First-principles data

AlNi5Se2 (I4/mmm), sheet, 3-layer slab | PBEsol+DMFT | largest local d moment surviving at long times in the paramagnet: 0.088 Bohr magnetons | largest unscreened (instantaneous) d-shell local moment: 1.023 Bohr magnetons | mass enhancement m*/m: 1.383
ZnSc6GeN8 (P-42m), neutral zinc antisite on the scandium site (ZnSc) (site 3 of 3), supercell of 32 atoms | r2SCAN | computed energy separation between the highest filled and lowest empty states: 0.000 eV
Al3Cu2 (P-3m1), lead substituting for copper (PbCu), 1 of 12 replaced | BLYP (remark: doubtful: it includes the strain energy of another functional's geometry) | substitution energy E_sub: 2.6 eV
B24C5As (P1), near configuration | HSE06 (remark: doubtful: the cells may differ in a second way, such as a distortion that only some of them made, so their differences needn't come from the stated change) | computed largest energy gap near the Fermi level: 1.449 eV | computed energy separation between the highest filled and lowest empty states: 1.015 eV
CuRuCaSi2 (I-4m2), (100) face, 6.0 Å slab | HSE03 (remark: doubtful: it includes the strain energy of another functional's geometry) | surface energy per unit area: 1.4 J m⁻²
ordered InSe0.75S0.25 (P1) | rev-vdW-DF2 | atomic volume: 26 Å3/atom
antiperovskite Mn4N (Pm-3m) | HSE03 | DOS within ~0.4 eV of EF: 0.585 states/eV per atom | near-EF spin polarization: -85.25 % | largest local magnetic moment (spin contribution): 4.189 Bohr magnetons [experimental value: ordered moment 3.85 μB (perovskite type, for Mn, Mn(e) site, antiparallel to Mn(f))]
ordered TlCl0.6Br0.4 (C2/m), (010) face, 8.8 Å slab | HSE06 | EA: 2.2 eV